First-principles data

Within DFT-HSE06, cubic Sr2InSn(110) (Fm-3m) (11.3 Å thick layer) (remark: doubtful) is found to have a density of states within about 0.2 eV of the Fermi energy of 0.515 states/eV per atom.
A (100) film of KAgF5 (about 13 Å thick (on the ordered crystal's own axes), with Br for the outermost F) was studied in DFT-PBEsol, where its density of states within about 0.2 eV of the Fermi energy equals 0.373 states/eV per atom.
Within DFT-HSE06, Heusler ScPd2Sn (Fm-3m) is found to have a density of states within about 0.2 eV of the Fermi energy of 0.358 states/eV per atom and a mean Fermi velocity ⟨vF⟩ of 6.653 10⁵ m/s.
Hf2MoPd (Fm-3m) was studied in r2SCAN+D3(BJ)+SOC, where its density of states within about 0.2 eV of the Fermi energy equals 0.369 states/eV per atom and its mean Fermi velocity ⟨vF⟩ equals 4.315 10⁵ m/s.
monoclinic Y2RhSn(100) (P21/m) (11.6 Å thick layer) was studied in optB88-vdW, where its density of states within about 0.2 eV of the Fermi energy equals 0.761 states/eV per atom.
monoclinic Cs2Po5 (C2/m) was studied in DFT-HSE06, where its density of states within about 0.2 eV of the Fermi energy equals 0.035 states/eV per atom.
monoclinic Zr2TiN2 (C2/m) was studied in optB88-vdW, where its density of states within about 0.2 eV of the Fermi energy equals 0.428 states/eV per atom.
The (110) surface of YAlC (Cmcm) (13.0 Å film) was studied in DFT-PBEsol, where its density of states within about 0.2 eV of the Fermi energy equals 0.484 states/eV per atom.
Within HSEsol, tetragonal WCu4Al3(110) (P4/mmm) (3.9 Å thick layer) is found to have a density of states within about 0.2 eV of the Fermi energy of 0.297 states/eV per atom.
Within DFT-PBEsol, tetragonal SrRuIrGa2(100) (I-4m2) (10.6 Å thick layer) is found to have a density of states within about 0.2 eV of the Fermi energy of 0.703 states/eV per atom.
MnRh2Ga (Fm-3m) was studied in DFT-r2SCAN, where its density of states within about 0.2 eV of the Fermi energy equals 0.606 states/eV per atom, its mean Fermi velocity ⟨vF⟩ equals 3.123 10⁵ m/s, its spin polarisation near the Fermi level equals 63.87 % and its max. atomic spin moment ms equals 3.856 Bohr magnetons.
orthorhombic Mg3LaY2Ir3(010) (Amm2) (6.3 Å thick layer) was studied in DFT-PBEsol, where its density of states within about 0.2 eV of the Fermi energy equals 0.526 states/eV per atom.
hexagonal LaRhIn(10-10) (P-62m) (6.5 Å thick layer) was studied in MS0, where its density of states within about 0.2 eV of the Fermi energy equals 0.621 states/eV per atom.
Within N12, rhombohedral Co3Cu2Al2(11-20) (R3m) (6.5 Å thick layer) is found to have a density of states within about 0.2 eV of the Fermi energy of 0.867 states/eV per atom, a spin polarisation near the Fermi level of -50.33 % and a max. atomic spin moment ms of 1.716 Bohr magnetons.
Within DFT-PBEsol, orthorhombic CaRh2B2(010) (Fddd) (9.2 Å thick layer) is found to have a density of states within about 0.2 eV of the Fermi energy of 0.390 states/eV per atom.
tetragonal YCo2BGe(100) (I4mm) (3.7 Å thick layer) was studied in r2SCAN+rVV10 (remark: doubtful), where its density of states within about 0.2 eV of the Fermi energy equals 0.781 states/eV per atom.
Within DFT-PBEsol, tetragonal FePd2Ni5(100) (I4/mmm) (7.3 Å thick layer) is found to have a density of states within about 0.2 eV of the Fermi energy of 1.169 states/eV per atom, a spin polarisation near the Fermi level of -65.46 % and a max. atomic spin moment ms of 3.004 Bohr magnetons.
Within DFT-PBEsol, tetragonal ScV2Ga4(101) (I4/mmm) (4.0 Å thick layer) is found to have a density of states within about 0.2 eV of the Fermi energy of 0.968 states/eV per atom.
A (110) slab of YPd2Sn (about 7 Å thick, with rhodium in place of the outermost palladium) was studied in DFT-PBEsol, where its density of states within about 0.2 eV of the Fermi energy equals 0.758 states/eV per atom.
A (110) slab of ordered CaSnAs0.5P0.5 (thickness: approx. 12 Å) was studied in DFT (LDA), where its density of states within about 0.2 eV of the Fermi energy equals 0.287 states/eV per atom.
monoclinic Ca2Pd2Ga(100) (C2/c) (14.3 Å thick layer) was studied in DFT-PBEsol, where its density of states within about 0.2 eV of the Fermi energy equals 0.486 states/eV per atom.
Within WC, orthorhombic Zr2Ni2In (Cmmm) is found to have a density of states within about 0.2 eV of the Fermi energy of 0.713 states/eV per atom.
Within DFT-PBEsol, tetragonal IrPt (P4/nmm) is found to have a density of states within about 0.2 eV of the Fermi energy of 1.081 states/eV per atom and a mean Fermi velocity ⟨vF⟩ of 4.585 10⁵ m/s.
Cu2HgGeSe2Te2 (Fmm2) was studied in DFT-PBEsol, where its density of states within about 0.2 eV of the Fermi energy equals 0.098 states/eV per atom, its VRH shear modulus G equals 21.70 GPa, its E_Hill equals 57.99 GPa, its Voigt-Reuss-Hill Poisson ratio ν_VRH equals 0.336, its longitudinal sound velocity vl (polycrystalline) equals 3.632 km s⁻¹ and its polycrystalline transverse sound velocity equals 1.804 km s⁻¹.